With r2SCAN, we obtain for CuLuSrS3 (Cmcm) a bulk modulus of 62 GPa. Calculations on AlThGe (Cmcm) with r2SCAN yield a bulk modulus of 92 GPa. With r2SCAN+rVV10, we obtain for Ag2Te2S (C2/m) a bulk modulus of 52 GPa. Calculations on Ir3Rh5 (P4/mmm) with r2SCAN yield a bulk modulus of 317 GPa. With r2SCAN, we obtain for Co17Zr2 (P6_3/mmc) a bulk modulus of 190 GPa. With r2SCAN, we obtain for Fe2CuLi3O6 (C2/m) a bulk modulus of 131 GPa. With r2SCAN, we obtain for Ba2ScPt7As3 (I-4m2) a bulk modulus of 123 GPa. With r2SCAN, we obtain for HfTa2W3N3 (Pmmn) a bulk modulus of 320 GPa.